{"formula": "rhombohedral lead metastannate", "sg": "R-3", "case": "at 9 GPa", "xc": "DFT-LDA", "orientationally averaged electronic relative permittivity εr,∞": 5.296, "static refractive index n(0) averaged over directions": 2.301, "optical birefringence (extraordinary minus ordinary)": -0.004}
{"formula": "Na2BiSbSe4", "sg": "P2/m", "xc": "DFT (PBEsol)", "remark": "doubtful", "orientationally averaged electronic relative permittivity εr,∞": 11.45, "static refractive index n(0) averaged over directions": 3.383}
{"formula": "monoclinic Ta2SrS5O", "sg": "Cm", "case": "+2% uniaxial strain along [001]", "xc": "DFT (PBEsol)", "remark": "doubtful", "orientationally averaged electronic relative permittivity εr,∞": 8.558, "static refractive index n(0) averaged over directions": 2.925}
{"formula": "GeN", "sg": "Pnnm", "xc": "r²SCAN+D3(BJ)", "orientationally averaged electronic relative permittivity εr,∞": 5.984, "static refractive index n(0) averaged over directions": 2.446}
{"formula": "triclinic Li5NaCl3Br3", "sg": "P1", "xc": "DFT (PBEsol)", "orientationally averaged electronic relative permittivity εr,∞": 2.620, "static refractive index n(0) averaged over directions": 1.619}
{"formula": "monoclinic In2TlH3F6", "sg": "C2/m", "xc": "DFT (PBEsol)", "orientationally averaged electronic relative permittivity εr,∞": 2.743, "static refractive index n(0) averaged over directions": 1.656}
{"formula": "monoclinic ThCdK2Te4", "sg": "P2/m", "xc": "EV93", "orientationally averaged electronic relative permittivity εr,∞": 6.477, "static refractive index n(0) averaged over directions": 2.545}
{"formula": "RbH2SI", "sg": "Pmma", "xc": "r²SCAN+D3(BJ)-ATM", "orientationally averaged electronic relative permittivity εr,∞": 2.563, "static refractive index n(0) averaged over directions": 1.601}